First-principles data

Formula	Space group	Functional	Result
BMg2O5Ti	Pbam, no. 55	r²SCAN+U	Ti-site Vzz -4.68 ×10²¹ V/m²; Ti-site field-gradient asymmetry parameter 0.91; Ti quadrupolar coupling magnitude 28.0 MHz; highest Ti NQR frequency 5.46 MHz; B-site Vzz 2.79 ×10²¹ V/m²; B-site field-gradient asymmetry parameter 0.08
Mg4N12P6Se	I-43m, no. 217	DFT-r2SCAN	Mg-site Vzz -0.076 ×10²¹ V/m²; Mg-site field-gradient asymmetry parameter 0.00; Mg quadrupolar coupling magnitude 0.368 MHz; highest Mg NQR frequency 0.110 MHz; P-site Vzz -0.87 ×10²¹ V/m²; P-site field-gradient asymmetry parameter 0.00